Simulation summary

When an isolated pair of neutral Cu and I atoms (lowest electronic state found, positive if the I end is positive) is calculated with scalar-relativistic r²SCAN, the dipole at 1.3 Å internuclear separation is -1.45 D, the dipole at 1.4 Å internuclear separation is -1.91 D, the dipole at 1.5 Å internuclear separation is -2.23 D, the dipole at 1.6 Å internuclear separation is -2.48 D, the dipole at 1.8 Å internuclear separation is -2.87 D and the dipole at 2 Å internuclear separation is -3.22 D. We ran PBEsol on r²SCAN geometries on the I1-type BSF on (0001) in cadmium(II) sulfide (P6₃mc) (remark: not checked against measurements) and found that its planar fault energy is 3.6 mJ/m². We ran HSE06 on H interstitial in amorphous In-Ga-O (In:Ga = 2:1) (mean over 3 sites with 1 In + 1 Ga around the site) (remark: a learned potential made the glass; not checked against measurements; in r2SCAN it would probably ionise first at some sites; a larger cell would probably lower r2SCAN's barrier at most sites) and found that its lowest single-hop barrier from metal-bound H to hydroxyl, charge state -1 is 1.33 eV. We ran rev-vdW-DF2 on an antiparallel-stacked HfS₂ bilayer in the AbC AcB configuration (under a vertical pressure of 1 GPa, sites lettered from the bottom, anions in capitals) (remark: not checked against measurements) and found that its Δφ (electrostatic potential in vacuum, above minus below) is 50.1 mV, its interlayer shear phonon frequency with the layers treated as rigid is 16.2 cm⁻¹, its layer-breathing mode (LBM) frequency for rigid layers is 38.5 cm⁻¹ and its average electrostatic potential at the top-layer atoms relative to the bottom-layer atoms is 39.4 mV. When the formation of SiHF₂(OH) and H₂ from SiH₂F₂ and H₂O in aqueous solution (undissociated molecules at 1 mol/L in pure water, no explicit solvent) is calculated with r²SCAN-D4/SMD//B3LYP-D4 (remark: checked against only a few measurements), the free energy of reaction ΔGr (T = 25 °C) is -103.0 kJ/mol. When La on Si's site in LaSi2 (I41/amd) is calculated with RPBE + dilute-defect thermodynamics (remark: not checked against measurements), the effective defect formation energy E_f,eff from the local Arrhenius slope of concentration at 300 °C, stoichiometric compound is 5.52 eV, the effective formation energy at 300 °C with 0.2 at.% excess La is 3.36 eV and the effective formation energy at 300 °C with 0.2 at.% excess Si is 6.67 eV. When Se on O's site in monoclinic HfO2 (P21/c) (on the O site with 3 Hf neighbours at a mean 2.08 Å, net spin 1 μB at charge +3 and 0 μB at charge +2) is calculated with r²SCAN (remark: it has rearranged away from the named sites; one charge is never the lowest (negative U); the host also self-traps holes; such energies were too low in their lab check), the E_opt (vertical), hole photoionization to the valence band from charge +3 is 1.55 eV. We ran transition-state theory on r²SCAN+rVV10 on the reaction Si-CH3 + H2O → Si-OH + CH4 of one molecule with one Si-CH3 bond in methyl-terminated OSG (SiCOH) with Me/Si = 1.0 (Si₂₂C₂₂O₃₃H₆₆ cell) (at one 1.84 Å bond picked as typical, with the attacked Si bonded to 3 O and 1 C, and the leaving C to 3 H and 1 Si at angles of 111°, 111° and 111° to the bond) (remark: not checked against measurements; the glass is a bond-switching model; no tunnelling or back reaction) and found that its log10 of the frequency factor in s⁻¹ at 900 °C, zero-point term included is 12.2. When ZnO (hexagonal, P63mc) with 2.78% Mo occupancy on the Zn site (1.2×10²¹ cm⁻³) (periodic array of neutral dopants, at the undoped r2SCAN lattice, site symmetry 3m, no spin-orbit coupling) is calculated with TASK on r²SCAN geometries (remark: not checked against measurements; one dopant per cell can't show mixed charge states; dopant states pin the Fermi level, so the carrier count is an estimate), the free electrons per dopant is 1.71. We ran ωB97M-V/SMD//B3LYP-D4 on the aqueous Si(OSiH₃)F₂-OSiH₃ + HCl reaction (Si–O cleavage, SiO₂ cluster model) (3 further explicit waters, etchant at 1 mol/L, its parts already together, a second alternative to the lowest path found, associative path) (remark: this method missed its lab check) and found that its effective activation Gibbs energy at 25 °C (maximum rise above the lowest preceding minimum, reactants included) is 96.9 kJ/mol. When the gas-phase reaction CH2CCCCH2 → CH2CCCCH + H is calculated with a collision-limit estimate on r²SCAN-D4//PBE0-D3(BJ) with Lindemann falloff (remark: not checked against measurements), the decadic logarithm of the maximum rate coefficient in s⁻¹ at 300 °C in 100 Pa of N₂ is -13.0. We ran ωB97M-V/SMD//B3LYP-D4 on the intermediate in the aqueous cleavage of the Si-N bond of Si(NH2)2(OH)-NH2 (a cluster model of silicon nitride) by HF with H3O⁺ (3 further explicit waters, etchant at 1 mol/L, its parts already together, associative path; at this point: adduct) and found that its Si-N WBO (bond to leaving group) is 0.47, its net atomic charge of the silicon centre from intrinsic atomic orbitals is 1.85 e, its q_IAO(leaving N) is -0.77 e and its Wiberg index of the Si–F bond just formed is 0.58. When Au migration by the interstitial mechanism in β-Si3N4 (P63/m) (path: the lowest for long-range travel along one line, charge -1) is calculated with GGA-PBEsol (remark: not checked against measurements), the lowest eigenvalue of the saddle-point elastic dipole tensor relative to the orientation-averaged ground state (positive for lattice expansion) is -1.5 eV, the middle principal value of the elastic dipole difference between the transition state and the orientational average of the ground state, positive for expansion is 0.0 eV and the ΔP_max, largest principal elastic dipole of the transition state after subtracting the orientation-averaged ground-state dipole (positive for dilatation of the crystal) is 0.0 eV. We ran r²SCAN-D4/SMD//B3LYP-D4 on HF₂⁻-induced Ge–Ge cleavage of GeH(OH)₂-GeH₃ in water (cluster model for Ge) (3 further explicit waters, etchant at 1 mol/L, associative path) (remark: this method missed its lab check; ωB97M-V's barriers for Ge and SiGe are far above those from measured etch rates) and found that its effective activation Gibbs energy at 25 °C (maximum rise above the lowest preceding minimum, reactants included) is 111.3 kJ/mol and its log10 k (Eyring, per bond, k in s⁻¹, 25 °C, 1 M etchant) is -6.7. When the gas-phase reaction MoO → Mo + O is calculated with PBE0-D3(BJ) (remark: not checked against measurements), the reaction enthalpy for bond cleavage at 298 K is 487.0 kJ/mol and the ΔS of reaction at T = 298 K and p = 1 bar is 101 J/(mol K). We ran optB88-vdW//rev-vdW-DF2 on the surface reaction SiCl₂CH₃* → SiClCH₃* + Cl* on the Ni-terminated δ-Ni₂Si(100) surface (axes b < a < c) (remark: not checked against measurements) and found that its ΔEr (each adsorbed species calculated separately) is -0.07 eV.